Calculated properties

- diamond cubic Si, point defect Gd$_{\mathrm{Si}}$, charge state +1, off-center Gd, free-carrier scattering neglected, defect concentration 1×10²⁰ cm⁻³, 300 K, RTA: r2SCAN + T-matrix and Boltzmann transport (remark: this method missed its lab check on dopants that give free carriers) phonon frequency at 50% cumulative lattice thermal conductivity 2.7 THz, mean free path below which phonons carry 50% of the heat 77 nm
- slab model of the orthorhombic Pbcn ZrO$_{2}$ (111) surface (free-standing, 8 cation layers), bare slab, Miller indices for a 5.0 × 5.6 × 5.2 Å cell: r2SCAN+rVV10 (remark: not checked against measurements; the Pbcn crystal isn't quite a minimum; it may have no barrier to the lower form; only metastable) cation layer 1–2 spacing (surface layer = 1, avg. of both sides) 3.047 angstrom, cation layer 2–3 spacing (surface layer = 1, avg. of both sides) 3.050 angstrom, cation layer 3–4 spacing (surface layer = 1, avg. of both sides) 3.042 angstrom, cation layer 4–5 spacing (surface layer = 1, avg. of both sides) 3.042 angstrom
- [Co(OH)$_{3}$(H$_{2}$O)]⁻(aq), distorted tetrahedral, quartet: B3LYP-D4/C-PCM with no outer waters d(O–H) of the most positively charged hydrogen 0.971 angstrom, zero-point energy correction 156.5 kJ mol⁻¹, CN(Co) 4
- dissociation of adsorbed AlCl3F into adsorbed AlCl2F and Cl on the Al/Rh-terminated RhAl(110) surface: optB88-vdW//rev-vdW-DF2 (remark: this method puts whole depositions too far uphill) reaction energy with each species adsorbed separately -0.22 eV
- hexagonal GaN, point defect Au$_{\mathrm{Ga}}$, ground-state configuration in each charge state: HSE06 (remark: not checked against measurements) transition level ε(+1/0) measured from the VBM 0.87 eV, d(E$_{T}$ − E$_{V}$)/dp, +1/0 level -2 meV/GPa, d(E$_{C}$ − E$_{T}$)/dp, +1/0 level 40 meV/GPa
- O-vacancy defect near the interface of an amorphous Al$_{2}$O$_{3}$ film on amorphous In$_{3}$GaZn$_{2}$O$_{8}$, 5.4 Å from interface 1 in a-In$_{3}$GaZn$_{2}$O$_{8}$, coordinated by 3 In and 1 Zn, E$_{F}$ at the a-In$_{3}$GaZn$_{2}$O$_{8}$ VBM, chemical potential referenced to O$_{2}$ molecules: HISS (remark: one site in one model; a nearby site is lower; a lower state of another sort isn't counted; a lower structure may be missing; not checked against measurements) E$_{form}$(q = +2) -2.09 eV
- CO$_{2}$ adsorbed on Si$_{0.5}$Ge$_{0.5}$(100) with OH on the Si and H on the Ge of each dimer, on alternate sides of the row, coverage 0.82 × 10¹⁴ cm⁻², molecular state: ωB97M-V//r2SCAN+rVV10 (remark: not checked against measurements; one random arrangement of the alloy; at best metastable, as a reacted form is lower in r2SCAN+rVV10) adsorption energy, negative when adsorption is favourable -0.35 eV
- the gas-phase reaction VMe4 + NH3 → VMe3(NH2) + CH4: r2SCAN-D4//PBE0-D3(BJ) (remark: not checked against measurements; the barrier from the reactants' complex may be much higher) one-step activation enthalpy at 298 K relative to the separated reactants 55.9 kJ mol⁻¹